Crystal, Space group, Case, Method, Typical dNN(Re–Re) [angstrom], Typical nearest-neighbor distance from Re to Ir [angstrom], Typical dNN(Ir–Ir) [angstrom]
Ir, Fm-3m, "Re randomly substituted for Ir, defect-to-lattice-site ratio 2.9:100", DFT-PBEsol, 4.48, 2.68, 2.70